Task: estimate the rev-vdW-DF2//r2SCAN+rVV10 result for the reaction O-H* + GaMe2(OiPr) → O-GaMe(OiPr)* + CH4 (first ligand exchange) on hydroxylated β-Ga2O3(010), with 5.8 terminal OH and 5.8 bridging OH per nm² (1.37 nm² cell) (remark: not checked against measurements).
Answer: adsorption energy of the reactant before it reacts (negative values mean binding) -1.61 eV and reaction energy from separated reactants to separated products, best site found -2.38 eV

Task: estimate the ωB97M-V//ωB97X-D3(BJ) result for the gas-phase dissociation Pt(MeCp)HMe2 → Pt(MeCp)Me2 + H (remark: not checked against measurements).
Answer: energy required to break the bond at T = 0 K 2.85 eV

Task: estimate the r2SCAN+rVV10 result for the SnS-type SiSe monolayer (second-lowest form kept from a search in a 2×2 cell, on the polar form's lattice, space group P21/m) (remark: not checked against measurements; only roughly relaxed, and may have returned to the polar or another known form).
Answer: magnitude of the vacuum-level offset between its two sides 0.00 V and separation of the two outermost atomic planes 2.98 Å

Q: What does HSE06 ΔSCF on r2SCAN+rVV10 geometries give for a surface Hf atom (bonded to 5 O, and to F of the adsorbate; 1.4 Å below the adsorbate-free surface's top heavy atom) beside reacted WF6 (split into F5H2NW (with NH2 from the slab, on Hf and O) and F (on Hf)) on aminated monoclinic HfO2(001) slab with 3.8 NH2 and 3.8 OH per nm², both in bridge sites (coverage 0.95 per nm²) (remark: its lab check passed, but had no case like this; the surface is metastable, as it has a lower form; its calibration, in a metal, may not carry over; other products may be lower; less sure for a transition metal in a compound)?
A: The binding energy Eb of the hafnium 4f7/2 level with respect to the vacuum level of the surface without adsorbates (calibrated to one measured line) is 20.80 eV.

Q: What does rev-vdW-DF2 give for the band of the O-H stretch of hydrogen-bonded OH bonded to Hf and two La (one mode per cell) at the reacting site after the step O-HfCl3* + H2O → O-HfCl2(OH)* + HCl (earlier: HfCl4 binds at O-H and loses Cl as HCl) on hydroxylated h-La2O3(0001) (10.0 OH nm⁻²) (1.2 nm² cell) (remark: one of several forms of this termination; the product may have lower forms)?
A: The average length of the stretching bonds is 0.988 Å.

Task: estimate the DLPNO-CCSD(T)/CBS//B3LYP-D4 plus ωB97M-V/SMD solvation result for the aqueous cleavage of the Si-O bond of SiF3-OSiH3 (a cluster model of SiO2) by F⁻ (3 further explicit waters, etchant at 1 mol/L, associative path) (remark: this method missed its lab check; the change with temperature is unreliable).
Answer: log10 k (Eyring, per bond, k in s⁻¹, 80 °C, 1 M etchant) 4.1

Q: What does hybrid DFT (HSE06) give for tetragonal (P42/nmc) ZrO2 co-doped with 3.12 at.% Si and 3.12 at.% Ti (cation basis) (stress-free, one quasi-random Zr30SiTiO64 cell) (remark: not checked against measurements)?
A: The calculated bandgap energy (counting any defect levels) is 5.16 eV.

Task: estimate the harmonic transition-state theory on optB88-vdW//rev-vdW-DF2 result for the reaction Co(iPr-dad)2* → Co(CH3CH(CH3)NCHCNCH(CH3)CH3)(iPr-dad)* + H* on Si-terminated CoSi2(111) precovered with 4.0 CH3 per nm² (1.49 nm² cell, iPr-dad: 1,4-diisopropyl-1,4-diazabutadiene) (remark: the same calculation in rev-vdW-DF2 missed its lab check on clean surfaces' barriers; the layer rearranges into a higher form than its reference, and a lower one may exist; any barrier to entering the layer is left out; may be too fast, as any rise to the separated fragments isn't counted).
Answer: log₁₀ of the reaction probability per gas-surface collision at 300 °C, without blocking by the layer -2.4

Q: What does DFT (r2SCAN) give for the 180° domain wall on (100) in polar orthorhombic (Pca21) Hf0.5Zr0.5O2 (with the tetragonal pattern reversed and the polar layers in register, cations ordered in planes that alternate along c, at -1% biaxial strain across the polar axis) (remark: not checked against measurements; the functionals may have ended in unlike forms of the wall)?
A: The σDW is 228.4 mJ/m².

Q: What does r2SCAN with half a core hole give for an O atom (neighbours In at 2.05 Å (which has 5 O), In at 2.21 Å (6 O), In at 2.21 Å (5 O)) in amorphous In-Zn oxide (In:Zn = 5:1) (defect-free, quenched sample 7, 1 eV broadening, energy scale calibrated to ZnO's measured peak) (remark: not checked against measurements; a learned potential made the glass)?
A: The O K-edge σ_abs at peak 1 of 3 is 1.18 Mb, the cross section at the 2nd of 3 maxima in the O K-edge NEXAFS is 0.87 Mb and the σ_abs at the 3rd of 3 O K-edge peaks is 0.77 Mb.

Q: What does DFT (r2SCAN) give for an O atom (bonded to 4 In; 2.87 Å from the defect) at an O vacancy with one H 2.5 Å away (charge -1; as H on metal; the missing O was bonded to 2 In and 1 Ga; the metals nearest to the vacant site are In at 1.4 Å, Ga at 1.6 Å, In at 2.2 Å, In at 3.2 Å and In at 3.5 Å) in amorphous 10:1:1 indium-gallium-zinc oxide (remark: such values missed their lab check; a learned potential made the glass; metals trap two of the electrons, and in HSE06 such forms are almost never as stable as charge +1)?
A: The ¹⁷O NMR quadrupolar coupling parameter C_Q is 2.72 MHz and the η (EFG) is 0.71.

Q: What does LAK with a full core hole on r2SCAN geometries give for an O atom (neighbours In at 2.07 Å (which has 5 O), In at 2.12 Å (5 O), In at 2.16 Å (5 O)) in non-crystalline In-Zn oxide of metal composition In:Zn = 2:1 (defect-free, quenched sample 7, 1 eV broadening, energy scale calibrated to ZnO's measured peak) (remark: such values missed their lab check; a learned potential made the glass)?
A: The energy of the 5th of 5 peaks in the oxygen K-edge X-ray absorption spectrum is 545.9 eV.

Task: estimate the HSE06 on r2SCAN geometries result for a Ga atom (bonded to 5 O; 3.85 Å from the defect) at an O vacancy (charge 0; the missing O was bonded to 3 Ga; nearest metals Ga at 1.5 Å, Ga at 1.7 Å, Ga at 2.9 Å, Ga at 3.0 Å and Zn at 3.5 Å) in non-crystalline Ga-Zn oxide of metal composition Ga:Zn = 5:1 (remark: such values missed their lab check; a learned potential made the glass).
Answer: NQCC C_Q for Ga-71 13.1 MHz

Q: What does RPBE on r2SCAN geometries give for Au replacing Ti at the I2 fault, (0001) plane, in Ti [P6_3/mmc] (remark: not checked against measurements)?
A: The segregation energy at the site closest to the fault plane (negative = bound) is -0.268 eV.

Task: estimate the r2SCAN ΔSCF on r2SCAN+rVV10 geometries result for a C atom (bonded to 3 H and C; one of 2 alike) of intact adsorbed acetone on hydroxylated monoclinic ZrO2 (-111) facet with 4.5 μ-OH groups per nm² (coverage 0.75 per nm²) (remark: its lab check passed, but had no case like this; a bond of the surface opens).
Answer: binding energy Eb of the carbon 1s level with respect to the vacuum level of the surface without adsorbates (calibrated to one measured line) 289.60 eV

Q: What does DFT (r2SCAN) give for α-Ga2O3 (R-3c) with a 3.12% Mo fraction on the Ga sublattice (1.3×10²¹ cm⁻³) (periodic array of neutral dopants, at the undoped r2SCAN lattice, no spin-orbit coupling) (remark: not checked against measurements; one dopant per cell can't show mixed charge states)?
A: The no. of free carriers per dopant (host conduction or valence band) is 0.00.